Simulation summary

formula; case; theory; remark; lattice constant along the shortest axis [Å]; median cell edge length [Å]; longest lattice parameter [Å]; formula unit volume V_fu [Å³]; greatest distance of any atom from its ideal site [Å]
V/N co-substituted TiO2 (α-PbO2 type, 16 f.u., 1 V replacing Ti and 1 N replacing O); lowest-energy configuration found, zero stress, space group P1; r2SCAN+rVV10; "not checked against measurements; the α-PbO2-type cell's phonons weren't tested"; 4.528; 4.878; 5.504; 30.40; 0.13